We ran r2SCAN+rVV10 on the reaction LaCp3 → C15H14La* + H* (by C-H scission; LaCp3 = tris(cyclopentadienyl)lanthanum) on clean W(110) (surface cell area 1.13 nm²) (remark: crowded by its periodic images) and found that its Bader charge of the reacting W atom at the transition state is 0.34 e, its Bader charge of the reacting C atom at the transition state is -0.43 e and its Bader charge of the reacting H atom at the transition state is -0.15 e.